Simulation summary

Crystal  Symmetry  Theory  Result
BiRbSTe  R3m  DD-PBE0  computed minimum vertical band gap 2.035 eV
AlCuZr₂  I4/mmm  TM  mean atomic volume 18 Å3/atom